First-principles data

compound & symmetry & functional & result \\
\hline
Li2AgRuCl8 & P2/m & DFT-r2SCAN & largest magnetic moment from the spin density integrated over an atomic sphere 1.36 μ_B \\
Mn2FeSi & I4/mmm & DFT-r2SCAN & local magnetic moment on Fe 1.67 μ_B \\